Computed values

cubic AlAg3 [Pm-3m], neutral missing aluminum atom, 32-atom cell by DFT-PBE → average displacement of first-nearest-neighbor atoms away from the defect site -0.009 Å, displacement d_max of the most displaced host atom 0.009 Å
Ni, (111)-oriented film, about 14 Å thick, with Pd for the outermost Ni by DFT (LDA) → density of states within about 0.2 eV of the Fermi energy 1.506 states/eV per atom, electron spin polarization in an energy window around EF -71.47 %, maximum spin magnetic moment on a single atom 0.671 μ_B
trigonal Si2CGe(11-20) surface [P3m1], 3.4 Å film by DFT-PBEsol → surface energy per unit area 0.52 J m-2
beta-GaSe [P63/mmc], sheet, 3 layers by HSE06@PBE → ionization potential 5.69 eV [lab value: GaSe (phase not stated): ionisation energy 5.4 eV]
monoclinic Si5C [C2/m], arsenic-for-silicon substitution (site 1 of 5), 1 in 20 by PET-OMAD-S (machine-learned potential) → ΔE_sub 0.28 eV
Pd4Se5S3 [R3] by optB86b-vdW → density of states within about 0.4 eV of the Fermi energy 0.564 states/eV per atom
NaCl-type GaAs by DFT-PBE (remark: doubtful) → density of states within about 0.4 eV of the Fermi energy 0.517 states/eV per atom
tetragonal CoNiSi4(101) surface [P4/mmm], 12.3 Å film by BLYP → calculated Eg 0.00 eV
Nb2CSn MAX phase [P6_3/mmc], antimony-for-tin substitution, 25% Sb by DFT-PBE → density of states within about 0.4 eV of the Fermi energy 0.498 states/eV per atom
orthorhombic NbWMo2S8 [Pmm2], neutral niobium-on-molybdenum antisite (site 1 of 2), 24-atom cell by rev-vdW-DF2 (remark: doubtful) → density of states within about 0.4 eV of the Fermi energy 0.368 states/eV per atom
orthorhombic MgSiN2 [Pna21], (100) surface, 5.3 Å film by MACE-MPA-0 (machine-learned potential) → surface energy per unit area 1.87 J m-2
Ni2GeNb [Pmmn] by DFT-PBE → a 3.980 Å, unit cell dimension b 5.140 Å, cell length c 5.325 Å, density 8.625 g/cm³, mean distance to the closest neighbouring atom 2.501 Å, smallest interatomic separation 2.440 Å
monoclinic ordered PbTe0.5Se0.5 [Cm] by PET-OMAD-S (machine-learned potential) → formation energy from the elements -0.40 eV per atom
orthorhombic MoCr2Si6(001) surface [C222], 12.9 Å film by DFT-PBE (remark: doubtful) → mean distance to the closest neighbouring atom 2.448 Å, geometric slab thickness excluding atomic radii 10.93 Å, smallest interatomic separation 2.369 Å
MgZn2O3, (010)-oriented film, about 15 Å thick ({110} on the underlying cubic axes), with Cd for the outermost Zn by DFT (LDA) → ionization potential 5.77 eV
trigonal AuCuSn2(10-10) surface [P-3m1], 14.7 Å film by DFT-PBE (remark: doubtful: it includes the strain energy of another functional's geometry) → surface energy per unit area 0.64 J m-2
orthorhombic Ag2NiSn [Pmn2_1] by DFT-PBEsol → a 4.552 Å, unit cell dimension b 4.811 Å, cell length c 5.888 Å, density 10.12 g/cm³, mean distance to the closest neighbouring atom 2.744 Å, smallest interatomic separation 2.736 Å
orthorhombic GaTeCl [Pnnm], two-dimensional crystal, 2 layers by HSE06@PBE → ionization potential 6.98 eV
monoclinic InGaO3 [C2/m] by DFT-PBEsol → calculated Eg 1.63 eV [lab value: band gap 3.3 eV (β-Ga2O3 type, approximate)]
tetragonal ordered In0.875Al0.125N [P-42m] by DFT-PBE → a 4.966 Å, cell length c 9.928 Å
trigonal Ga2AlSb3(11-20) surface [P3m1], 4.4 Å film by DFT-PBE → ionization potential 4.92 eV
Sn3SiGe4 [R3] by optB86b-vdW (remark: doubtful: it includes the strain energy of another functional's geometry) → formation energy from the elements 0.16 eV per atom
SnGe2Si21 [Cmm2] by DFT-PBE → density 2.637 g/cm³, mean distance to the closest neighbouring atom 2.374 Å, a 9.527 Å, unit cell dimension b 11.72 Å, cell length c 9.627 Å, average distance from Ge to its 4 nearest neighbors 2.430 Å
orthorhombic FeOF [Pmn2_1], neutral missing fluorine atom, 24-atom cell by PW91 → net spin magnetisation per cell 0.936 μ_B, maximum spin magnetic moment on a single atom 3.513 μ_B